| Crystal | Space group | Method | Result |
|---|---|---|---|
| ZnGeO3 | Amm2 | GGA-PBEsol | computed minimum direct energy gap 1.388 eV |
| MgCo$_{2}$B$_{2}$ | I4/mmm, #139 | MACE-MPA-0 (machine-learned potential) | lowest zone-center optical phonon frequency (negative if imaginary) 203.3 cm^-1 |